Simulation summary

crystal	symmetry	system	method	remark	result
YScTe	P4/nmm	-	SG4	-	energy of formation -0.98 eV per atom
Li2CdSTe	P3m1	-	PET-OMat-S (machine-learned potential)	-	energy of formation -0.88 eV per atom
K2Se5	C2/m	-	r2SCAN+D3(BJ)	-	computed band gap 0.90 eV
W$_{2}$CrMn	Fm$\bar{3}$m	-	MACE-MPA-0 (machine-learned potential)	-	shear modulus (Hill average) 107.0 GPa; Young's modulus (Hill average) 288.4 GPa; elastic constant C11 442.5 GPa; elastic constant C12 252.9 GPa; elastic constant C44 116.0 GPa; Poisson's ratio (Hill average) 0.348
ordered In$_{0.6}$Al$_{0.4}$As$_{0.4}$Sb$_{0.6}$	Cm	-	r2SCAN	-	lattice constant a 14.57 Å; lattice constant b 4.389 Å; lattice constant c 10.78 Å; density 5.062 g/cm³; mean distance to the nearest neighbour 2.609 Å; β of the conventional cell 119.6 °
SnPtS$_{2}$Te$_{2}$	P2/m	(001) plane strained biaxially by +2.4%	rev-vdW-DF2	-	density of states within about 0.2 eV of the Fermi level 0.192 states/eV per atom; energy relative to the unstrained cell 6.224 meV/atom; mean in-plane stress, positive in tension 1.649 GPa
Rh$_{4}$CuAl$_{3}$	R$\bar{3}$m	-	PBEsol	-	energy of formation -0.85 eV per atom
YbCoIn2	Cmcm	-	r2SCAN	doubtful	energy of formation -0.23 eV per atom
TaCrNi$_{6}$	Pmm2	-	r2SCAN	-	net moment 0.00 μB per atom
ordered KAl$_{0.5}$Ga$_{0.5}$Se$_{2}$	C2	C2 ordered phase, 100% dissimilar pairs	HSE12s	-	computed band gap 3.62 eV
K2NiF4-type rubidium tetrafluorozincate	-	-	r2SCAN	-	computed band gap 5.12 eV
CrCo7	P4/mmm	-1.5% biaxial strain in the (001) plane	MEAM (force field)	-	volume 10.9 Å³ per atom